Within MACE-MPA-0 (machine-learned potential), Zn3S2Se (Immm) is found to have a volume of 17.5 Å³ per atom.
LaPtIn3 (I4mm) (+2% biaxial strain in the (001) plane, other dimensions held) was studied in r2SCAN, where its calculated band gap equals 0.00 eV.
HfRhCuSi₂ (I4̄m2) was studied in revTPSS, where its volume equals 14.3 Å³ per atom.
Within DD-r2SCANH, Cu₂Al₂SeS₃ (Pm) is found to have a calculated band gap of 4.61 eV.
Within AM05, InPSnS (R3m) is found to have a density of states within about 0.2 eV of the Fermi level of 0.175 states/eV per atom and a mean Fermi velocity of 4.996 10⁵ m/s.
AgHg₂GaSe₃S (Cm) was studied in r2SCAN+rVV10, where its volume equals 25.7 Å³ per atom.
HfNb (Cmmm) was studied in MS-B86bl, where its density of states within about 0.2 eV of the Fermi level equals 1.591 states/eV per atom and its mean Fermi velocity equals 4.279 10⁵ m/s.
MgAu₃ (I4/mmm) was studied in HSE06, where its density of states within about 0.2 eV of the Fermi level equals 0.246 states/eV per atom and its mean Fermi velocity equals 13.97 10⁵ m/s.